First-principles data

Q: What does r²SCAN give for triclinic H3P7O9 (space group P1, No. 1) (without spin polarization)?
A: The density is 1.62 g/cm³ and the cohesive energy is 4.40 eV/atom.

Task: estimate the r²SCAN+rVV10 result for interstitial Cu in MgHfSe3 (space group R-3).
Answer: volume change on inserting one Cu atom 3.7 Å^3 and change in total magnetization of the cell upon insertion of one Cu atom 0.00 μB